| Formula | System | Method | Remark | log10 γ (reaction probability per gas-phase collision with the surface, no blocking by the layer, 300 °C) |
|---|---|---|---|---|
| the reaction Ru(CH2CHCHCH2)(CO)3* → Ru(CH2CHCHCH)(CO)3* + H* on Ru(0001) precovered with 10.1 H per nm² | 1.59 nm² cell | harmonic transition-state theory on rev-vdW-DF2 | this method missed its lab check on clean surfaces' barriers; the search may have missed a lower arrangement of the layer; may be too fast, as any rise to the separated fragments isn't counted | 0.0 |